Calculated properties

Formula; System; Method; Zero-point correction to the reaction energy (from the separated reactants to the product) [eV]
Si(100) 2×1 with both atoms of every dimer bearing one F; "etch step (*Si)2(*SiF)CF + F(g) → (*Si)(*SiF)CF2 + *Si• (F• breaking the C-Si back bond, from the C side; C in place of the reacting Si atom), 1.18 nm² surface cell"; r2SCAN+rVV10; 0.08